A (110)-oriented surface of hafnium titanium selenide (HfTiSe4) (space group I4_1/amd) (t_film = 9.3 Å) was studied in DFT-LDA, where its electron affinity equals 5.38 eV.
Within Stillinger-Weber (force field), Zn5S2Se2Te (space group I-4m2) is found to have an elastic constant C44 of 31.31 GPa, a Poisson's ratio (Hill average) of 0.339, a longitudinal speed of sound in a polycrystal of 5.045 km/s, a transverse speed of sound in a polycrystal of 2.491 km/s and an elastic Debye temperature of 293.4 K.
As measured, Hg3Li (P63/mmc) has a band gap of 0 eV (DO_19, a metal, no gap). Hg3Li (space group P63/mmc) was studied in GGA-PBEsol, where its calculated band gap equals 0.00 eV.
Ba2RuNbO6 (space group P4/mmm) was studied in revPBE, where its density of states within about 0.4 eV of the Fermi level equals 0.291 states/eV per atom, its spin polarisation near the Fermi level equals -26.80 % and its largest spin moment on one atom equals 0.937 μB.
A (110)-oriented surface of yttrium scandium nitride (YScN2) (space group P4/mmm) (t_film = 9.5 Å) was studied in GGA-PBEsol (remark: doubtful: it includes the strain energy of another functional's geometry), where its surface energy equals 1.06 J/m².
Within GGA-PBE, Cd2Zn2Te3Se (space group Fmm2) is found to have an energy of formation of -0.49 eV per atom.
The N_O defect (next to 3 Ga) in aluminum gallium zinc oxide (AlGaZnO4) (space group R3m) (with 6.25% nitrogen) was studied in GGA-PBE, where its net spin moment of the cell equals 1 μB and its largest spin moment on one atom equals 0.494 μB.
A (10-10)-oriented surface of vanadium nitride (space group P6_3/mmc) (t_film = 9.5 Å) was studied in RPBE, where its density of states within about 0.2 eV of the Fermi level equals 0.664 states/eV per atom.
Within r²SCAN, the (11-20) surface of InGaTe2 (space group R-3m) (4.3 Å film) is found to have a calculated band gap of 0.80 eV.
A (100)-oriented surface of monoclinic cobalt monogermanide (space group C2/m) (t_film = 11.4 Å) was studied in DFT-LDA, where its work function equals 4.33 eV.
Within PBE+D3(BJ), an ultrathin sheet of Mg2SiSe6S (space group R3) (thickness 1 layer) is found to have a mean distance to the nearest neighbour of 2.334 Å, a height between the outermost atoms of 3.470 Å and a lattice constant a of 6.383 Å.
Within r2SCAN+rVV10, the Ge_Se^{0} defect (site 1 of 3) in SnGe3S2Se2 (space group Pm) (supercell size: 32 atoms, reference: pure elements) is found to have a defect formation energy of 2.44 eV.
Within PBE+D3, a (010)-oriented surface of Ge7C (space group Cm) (t_film = 7.6 Å) (remark: doubtful: it includes the strain energy of another functional's geometry) is found to have a surface energy of 0.92 J/m².
In experiments on Si3N4 (amorphous), the electron affinity is 2.1 eV. Within r²SCAN, the (0001) surface of β-Si3N4 (space group P63/m) (5.9 Å film) is found to have an electron affinity of 3.71 eV.
The Se_N defect (next to 4 Ti and 2 Zr) in zirconium titanium nitride (ZrTiN) (space group Cmmm) (1/8 substitution) was studied in r²SCAN, where its density of states within about 0.4 eV of the Fermi level equals 0.497 states/eV per atom.
A neutral Pt vacancy in Fe2PtPd (space group I4/mmm) (32-atom cell, from the pure elements) was studied in GGA-PBEsol, where its defect formation energy equals 2.71 eV.